| compound | system | method | remark | enthalpy of activation at 298 K (singlet pathway, from separated reactants) [kJ/mol] |
|---|---|---|---|---|
| the gas-phase ligand exchange SiBr4 + Al(C2H5)3 → SiBr3CH2CH3 + Al(C2H5)2Br | - | r2SCAN-D4//ωB97X-D3(BJ) | not checked against measurements | 71.6 |
| the gas-phase insertion Si(CH3)3(N(CH3)2) + SiHCl → CH3N(CH3)Si(CH3)2SiHClCH3 | - | CCSD(T)//ωB97X-D3(BJ) | the same calculation in ωB97M-V missed its lab check on activation energies | 54.0 |
| gas-phase oxidative addition Ru(Me-amd)2(CO) + CH3CH2I → Ru(Me-amd)2(C2H5)I(CO) | Me-amd: N,N'-dimethylacetamidinate | ωB97M-V//ωB97X-D3(BJ) | this method missed its lab check on activation energies; backside and radical paths weren't searched | 57.9 |
| gas-phase protonolysis WO2Cl2 + (CH3)2NNH2 → WO2(CH3N(CH3)NH)Cl + HCl | - | r2SCAN-D4//ωB97X-D3(BJ) | the same calculation in ωB97M-V missed its lab check on activation energies; the saddle lies below the separated products | -0.9 |